{"compound": "Na2Si2O5·10H2O", "space_group": "C2", "method": "r2SCAN+rVV10", "cell volume per atom [Å^3/atom]": 8}
{"compound": "PrBi2O4Cl", "space_group": "P4/mmm", "method": "r2SCAN+rVV10", "remark": "4f levels left out", "theoretical bandgap energy [eV]": 1.6}
{"compound": "Zr6SnSi2", "space_group": "I4/mcm", "method": "DFT (r2SCAN)", "density ρ [g/cc]": 6.49, "E_compound − E_competing phases [meV/atom]": 47, "crystal binding energy relative to isolated atoms [eV per atom]": 5.90, "density of states at the Fermi level [per eV per atom]": 0.47}
{"compound": "CrPS4", "space_group": "C2/m", "method": "r2SCAN+rVV10, by a search for non-collinear orders", "net moment μ_net with unconstrained spin directions [μB per formula unit]": 0.00}
{"compound": "Co3Au", "space_group": "P3", "method": "DFT (r2SCAN)", "maximum on-site magnetic moment [μB]": 2.04, "spontaneous magnetization [T]": 1.27, "magnitude of the spin polarisation of the Fermi-level density of states [%]": 55, "magnetic energy difference ΔE = E_other − EFM (lowest-energy other order) [meV per magnetic atom]": 23}
{"compound": "Ti2Ni3Bi3", "space_group": "P-31m", "method": "r2SCAN+rVV10", "density ρ [g/cc]": 9.68, "crystal binding energy relative to isolated atoms [eV per atom]": 4.23, "density of states at the Fermi level [per eV per atom]": 0.663}
{"compound": "RuRhInSb4", "space_group": "P21/c", "method": "r2SCAN+rVV10", "density ρ [g/cc]": 8.42, "E_compound − E_competing phases [meV/atom]": 41, "crystal binding energy relative to isolated atoms [eV per atom]": 4.09, "density of states at the Fermi level [per eV per atom]": 0.14}
{"compound": "Re3OsN", "space_group": "Pmm2", "method": "DFT (r2SCAN)", "formation energy from the elements [eV per atom]": -0.1}
{"compound": "MgAl2O4", "space_group": "Pc", "method": "DFT (r2SCAN)", "formation energy from the elements [eV per atom]": -3.1, "experiment": "MgAl2O4 (spinel, Fd-3m): formation enthalpy -2299.9 kJ/mol, or -3.4053 eV/atom"}
{"compound": "HfTi5Cr6Ge6", "space_group": "P21/m", "method": "DFT (r2SCAN)", "shear modulus [GPa]": 80, "Young's modulus of elasticity [GPa]": 196}
{"compound": "YMn3B2", "space_group": "P6/mmm", "method": "DFT (r2SCAN)", "formation energy from the elements [eV per atom]": -0.3}
{"compound": "SmScFe2Si2", "space_group": "P4/nmm", "method": "DFT (r2SCAN)", "density ρ [g/cc]": 5.75, "E_compound − E_competing phases [meV/atom]": 69, "density of states at the Fermi level [per eV per atom]": 0.49}